First-principles data

Formula, Case, Theory, Remark, Result
Si3Ge in the P-4m2 structure with 12.5% Sb occupancy of the Ge sublattice (1.5×10²¹ cm⁻³), "non-SOC calculation, ordered alloy host at its undoped r2SCAN lattice constants, periodic neutral impurity array", DFT-r2SCAN, not checked against measurements, "dopant scattering potential for electrons (rms matrix element times cell volume, between states 1.14 Å⁻¹ apart and 0.20 eV from the band edge) 54 eV Å³"
"SiC (polytype 3C, space group F-43m, dopant Bi, C-site dopant occupancy 3.12%, concentration 1.5×10²¹ cm⁻³)", "periodically repeated neutral dopants, lattice constants fixed at the undoped r2SCAN values, no SOC", TASK on r²SCAN geometries, not checked against measurements, "dopant scattering potential for electrons (rms matrix element times cell volume, between states 1.44 Å⁻¹ apart and 0.00 eV from the band edge) 200 eV Å³"
ZnO in the P63mc structure containing 8.8×10²⁰ germanium impurities per cubic centimeter on 2.08% of the zinc lattice positions, "periodically repeated neutral dopants, lattice constants fixed at the undoped r2SCAN values, no SOC", TASK on r²SCAN geometries, not checked against measurements, "dopant scattering potential for electrons (rms matrix element times cell volume, between states 0.60 Å⁻¹ apart and 1.05 eV from the band edge) 130 eV Å³"
Si3Ge (P-4m2) with Te on 6.25% of the Ge sites (7.5×10²⁰ cm⁻³), "ordered alloy, periodic array of neutral dopants, at the undoped r2SCAN lattice, no spin-orbit coupling", DFT-r2SCAN, not checked against measurements, "dopant scattering potential for electrons (rms matrix element times cell volume, between states 0.57 Å⁻¹ apart and 0.21 eV from the band edge) 39 eV Å³"
GaN (P63mc) with Se on 1.39% of the N sites (6.1×10²⁰ cm⁻³), "periodic array of neutral dopants, at the undoped r2SCAN lattice, no spin-orbit coupling", TASK on r²SCAN geometries, not checked against measurements, "dopant scattering potential for electrons (rms matrix element times cell volume, between states 0.40 Å⁻¹ apart and 0.65 eV from the band edge) 94 eV Å³"
InAs (F-43m) with Bi on 6.25% of the As sites (1.1×10²¹ cm⁻³), "periodic array of neutral dopants, at the undoped r2SCAN+rVV10 lattice, no spin-orbit coupling", DFT-r2SCAN, not checked against measurements, "dopant scattering potential for electrons (rms matrix element times cell volume, between states 1.03 Å⁻¹ apart and 1.19 eV from the band edge) 27 eV Å³"
InGaZnO4 (R3m) with Lu on 25% of the Ga sites (3.1×10²¹ cm⁻³), "crystal with Ga and Zn in separate layers, periodic array of neutral dopants, at the undoped r2SCAN lattice, no spin-orbit coupling", DFT-r2SCAN, not checked against measurements, "dopant scattering potential for electrons (rms matrix element times cell volume, between states 1.12 Å⁻¹ apart and 2.69 eV from the band edge) 67 eV Å³"
β-Ga2O3 (C2/m) with Si on 4.17% of the Ga sites (1.6×10²¹ cm⁻³), "periodic array of neutral dopants, site beside 4 O, at the undoped r2SCAN lattice, site symmetry m, no spin-orbit coupling", LAK on r²SCAN geometries, not checked against measurements, "dopant scattering potential for electrons (rms matrix element times cell volume, between states 0.67 Å⁻¹ apart and 1.21 eV from the band edge) 35 eV Å³"
InGaZnO4 (R3m) with Si on 4% of the In sites (4.9×10²⁰ cm⁻³), "crystal with Ga and Zn in separate layers, periodic array of neutral dopants, at the undoped r2SCAN lattice, no spin-orbit coupling", DFT-r2SCAN, not checked against measurements, "dopant scattering potential for electrons (rms matrix element times cell volume, between states 0.50 Å⁻¹ apart and 0.80 eV from the band edge) 26 eV Å³"
ZnO (P63mc) with Ti on 6.25% of the Zn sites (2.6×10²¹ cm⁻³), "periodic array of neutral dopants, at the undoped r2SCAN lattice, no spin-orbit coupling", LAK on r²SCAN geometries, "not checked against measurements; dopant states pin the Fermi level, so the carrier count is an estimate", "dopant scattering potential for electrons (rms matrix element times cell volume, between states 0.60 Å⁻¹ apart and 1.05 eV from the band edge) 20 eV Å³"